Simulation summary

the reaction Si3H8* → SiH3SiHSiH3* + H* on Ni/Si-terminated NiSi(111) precovered with 6.9 Cl per nm², 1.16 nm² cell; optB88-vdW//rev-vdW-DF2 (remark: the same calculation in rev-vdW-DF2 missed its lab check on clean surfaces' barriers; an adsorbed state may be short-lived; no saddle was found on the path); activation energy along the proposed path, from the adsorbed reactant: 0.98 eV